1. Ta-Nb compound Ta6Nb (R-3), neutral Nb_Ta, 35-atom supercell: DFT (PBEsol) density of states within about 0.4 eV of the Fermi level 1.348 states/eV per atom
2. Y-Ti-Pd compound YTi2Pd9 (P4/mmm), neutral Y_Pd (site 3 of 4), 24-atom supercell: r2SCAN meta-GGA mean outward shift of the defect site's first shell of neighbours 0.049 Å, largest shift of a host atom 0.077 Å